Calculated properties

Compound	Space group	System	Method	Calculated band gap [eV]
InGaAl4Sb4P2	Cm	-	B3PW91	1.2
CH7N7O4	Pc, #7	pressure: 4.5 GPa	DD-r2SCANH	4.9